Calculated properties

We ran r2SCAN+rVV10, for the best-conducting or the mean polarisation on In2SbTe (R-3m) (remark: above a zero of ε1 at 1.20 eV that is too damped to count) and found that its energy of the lowest plasmon for the best-conducting or the mean polarisation is 14.06 eV.